Calculated properties

Fm-3m Ar(100) on P4/nmm SmSF(001) was studied in r2SCAN+rVV10, where its work of separation equals 0.120 J/m², its shortest distance across equals 3.66 Å and its interface dipole equals -0.340 eV.

rhombohedral NaTmS2(0001)/orthorhombic SrIn2O4(100) was studied in r2SCAN+rVV10, where its work of separation equals 1.29 J/m², its shortest distance across equals 2.17 Å and its interface dipole equals -0.593 eV.

Within r2SCAN+rVV10, cubic Cu(100)/cubic SrO(100) (remark: this method failed a lab check: work of separation) is found to have a work of separation of 0.921 J/m².

Within r2SCAN+rVV10, trigonal MgBr2(0001)/orthorhombic BaPdS2(110), coincidence cell 2 is found to have a work of separation of 0.230 J/m², a shortest distance across of 3.56 Å and an interface dipole of -0.164 eV.

cubic Ir2P(111)/rhombohedral NaHF2(01-12) was studied in r2SCAN+rVV10 (remark: this method failed a lab check: work of separation), where its work of separation equals 0.345 J/m².

Within r2SCAN+rVV10, hexagonal NdGa2(10-11)/cubic Fe3Al(110) is found to have a work of separation of 2.67 J/m², a shortest distance across of 2.34 Å and a contact potential of -0.894 eV.

Within r2SCAN+rVV10, orthorhombic NbB(001)/cubic Au(111) is found to have a work of separation of 2.90 J/m², a shortest distance across of 2.20 Å and a contact potential of -1.69 eV.

trigonal SrGeTeO6(11-20)/hexagonal MoTe2(0001) was studied in r2SCAN+rVV10, where its work of separation equals 0.394 J/m², its shortest distance across equals 1.89 Å and its interface dipole equals 0.998 eV.

rhombohedral Ba2PCl(0001)/hexagonal BaNiO3(10-10) was studied in r2SCAN+rVV10, where its work of separation equals 0.288 J/m², its shortest distance across equals 2.60 Å and its interface dipole equals 1.32 eV.

Within r2SCAN+rVV10, cubic ScPt3(111)/cubic Cu(111), coincidence cell 4 is found to have a work of separation of 3.56 J/m², a shortest distance across of 2.44 Å and a contact potential of -0.131 eV.

cubic TiC(100)/tetragonal GeO2(100) was studied in r2SCAN+rVV10 (remark: this method failed a lab check: work of separation), where its work of separation equals 0.529 J/m².

monoclinic NbSb2(20-1)/monoclinic TaSb2(20-1) was studied in r2SCAN+rVV10, where its work of separation equals 2.03 J/m², its shortest distance across equals 2.79 Å and its contact potential equals -0.0380 eV.

tetragonal Cu2HgSiTe4(001)/hexagonal MoTe2(0001) was studied in r2SCAN+rVV10, where its work of separation equals 0.337 J/m², its shortest distance across equals 2.63 Å and its interface dipole equals 0.347 eV.

rhombohedral LiCoO2(10-14)/cubic HoN(100), coincidence cell 2 was studied in r2SCAN+rVV10, where its work of separation equals 1.29 J/m², its shortest distance across equals 2.10 Å and its interface dipole equals 0.287 eV.

Within r2SCAN+rVV10, Im-3 IrAs3(110) on I-42m Cu2CdGeTe4(110), fit 2 is found to have a work of separation of 1.72 J/m², a shortest distance across of 2.37 Å and an interface dipole of -0.239 eV.

tetragonal HfO2(001)/rhombohedral MgTiO3(0001), coincidence cell 4 was studied in r2SCAN+rVV10, where its work of separation equals 1.08 J/m², its shortest distance across equals 1.92 Å and its interface dipole equals 1.53 eV.